DFT results

r²SCAN run on Ca3BCNCl2 [Pnma, No. 62] finished: B 2p orbital occupancy per atom = 2.1, band center ε_2p − E_VBM of occupied B states = -4.19 eV, C 2p orbital occupancy per atom = 4.0, band center ε_2p − E_VBM of occupied C states = -1.32 eV, N 2p orbital occupancy per atom = 4.5, band center ε_2p − E_VBM of occupied N states = -2.74 eV
r²SCAN+U run on CeCmCl5 [P2_1/m, No. 11] finished: number of electrons in occupied 5f states per curium atom = 7.1, center of gravity of occupied Cm 5f states relative to the valence band edge E_v = -4.53 eV, Cl 3p orbital occupancy per atom = 5.4, band center ε_3p − E_VBM of occupied Cl states = -5.14 eV
r²SCAN+U run on Cu5Mg4Te3O18 [C2/c] finished: O 2p orbital occupancy per atom = 5.2, band center ε_2p − E_VBM of occupied O states = -3.18 eV
r²SCAN run on Pd5SnTe [P4/mmm, No. 123] finished: Te 5s orbital occupancy per atom = 1.7, barycentre of the filled part of the Te 5s band referenced to the Fermi energy = -13.01 eV, Te 5p orbital occupancy per atom = 4.1, barycentre of the filled part of the Te 5p band referenced to the Fermi energy = -5.00 eV
r²SCAN run on Mg3Au2In3 [P-62m, No. 189] finished: Au 5d orbital occupancy per atom = 9.7, barycentre of the filled part of the Au 5d band referenced to the Fermi energy = -5.23 eV, In 5s orbital occupancy per atom = 1.4, barycentre of the filled part of the In 5s band referenced to the Fermi energy = -5.49 eV, In 5p orbital occupancy per atom = 2.6, barycentre of the filled part of the In 5p band referenced to the Fermi energy = -3.24 eV
r²SCAN+rVV10 run on Cs2Ag2Cl5 [P4/mmm, No. 123] finished: Cs 5p orbital occupancy per atom = 6.0, barycentre of the filled part of the Cs 5p band referenced to the Fermi energy = -6.94 eV, Ag 4d orbital occupancy per atom = 9.7, barycentre of the filled part of the Ag 4d band referenced to the Fermi energy = -2.95 eV, Cl 3p orbital occupancy per atom = 5.6, barycentre of the filled part of the Cl 3p band referenced to the Fermi energy = -2.33 eV
r²SCAN run on RbK3(SeO3)2 [P-3] finished: Rb 4p orbital occupancy per atom = 6.0, band center ε_4p − E_VBM of occupied Rb states = -9.16 eV, K 3p orbital occupancy per atom = 6.0, band center ε_3p − E_VBM of occupied K states = -11.90 eV, Se 4p orbital occupancy per atom = 2.2, band center ε_4p − E_VBM of occupied Se states = -4.43 eV
r²SCAN+rVV10 run on La2AsSe [I4_1/amd, No. 141] finished: La 5d orbital occupancy per atom = 2.0, La 4f orbital occupancy per atom = 0.2, barycentre of the filled part of the La 4f band referenced to the Fermi energy = -2.34 eV, As 4s orbital occupancy per atom = 1.5, barycentre of the filled part of the As 4s band referenced to the Fermi energy = -10.58 eV, As 4p orbital occupancy per atom = 3.8
r²SCAN run on La3IrGa3Si2 [P-62m, No. 189] finished: La 5d orbital occupancy per atom = 2.2, barycentre of the filled part of the La 5d band referenced to the Fermi energy = -2.67 eV, La 4f orbital occupancy per atom = 0.2, barycentre of the filled part of the La 4f band referenced to the Fermi energy = -1.95 eV, Ir 5d orbital occupancy per atom = 7.9, barycentre of the filled part of the Ir 5d band referenced to the Fermi energy = -2.81 eV
r²SCAN run on V12PdSn3 [Pmmm, No. 47] finished: V 3d orbital occupancy per atom = 4.0, barycentre of the filled part of the V 3d band referenced to the Fermi energy = -1.50 eV, Pd 4d orbital occupancy per atom = 9.1, barycentre of the filled part of the Pd 4d band referenced to the Fermi energy = -4.12 eV, Sn 5s orbital occupancy per atom = 1.3, barycentre of the filled part of the Sn 5s band referenced to the Fermi energy = -8.63 eV
r²SCAN run on SrAu3Zn2 [P6/mmm, No. 191] finished: Au 5d orbital occupancy per atom = 9.8, barycentre of the filled part of the Au 5d band referenced to the Fermi energy = -4.87 eV, Zn 3d orbital occupancy per atom = 10, barycentre of the filled part of the Zn 3d band referenced to the Fermi energy = -7.68 eV
r²SCAN+rVV10 run on NaTl3Np3S8 [R-3m, No. 166] finished: S 3p orbital occupancy per atom = 4.5, band center ε_3p − E_VBM of occupied S states = -2.07 eV